First-principles data

Formula, Space group, Functional, Average Y Bader charge [e], Average Pd Bader charge [e], Average Zn Bader charge [e]
Y2PdZn, "P4/mmm, tetragonal", r2SCAN, 1.56, -1.78, -1.35